Calculated properties

Mg3Pt6CoNi2 in C2/m / DFT-r2SCAN / density of electronic states g(E) within roughly 0.4 eV on either side of the Fermi level: 0.560 states/eV per atom / near-EF spin polarization: -38.75 % / largest local magnetic moment (spin contribution): 2.217 μB
orthorhombic cesium lead bromide, +2.4% uniaxial strain along [100] / DFT-r2SCAN / calculated VBM–CBM gap: 3.33 eV